When the band of the antisymmetric deformation of CH3 bonded to N (8 modes per cell) at the reacting site after the step O-SiMe3* + SiH(NMe2)3 → O-SiH(NMe2)2* + SiMe3(NMe2) (earlier: SiMe3(NMe2) binds at O-H and loses NMe2 as HNMe2) on α-cristobalite SiO2(101) with a single-silanol density of 4.9 nm⁻² (slab model with a cell area of 1.6 nm²) is calculated with PBEsol (remark: not checked against measurements; the product may have lower forms), the out-of-plane IR intensity per cell is 26 km/mol.
When the band of the rock of CH3 bonded to N (mixed with the antisymmetric deformation of CH3 bonded to N; the highest in wavenumber of 3 such; one mode per cell) at the reacting site after the step Si-H* + Mo(NtBu)2(NMe2)2 → Si-Mo(NtBu)2(NMe2)* + HNMe2 on Si(100)-(2×1), with one H on each dimer atom (1.2 nm² cell) is calculated with rev-vdW-DF2 (remark: not checked against measurements; the product may have lower forms), the out-of-plane IR intensity per cell is 5.1 km/mol.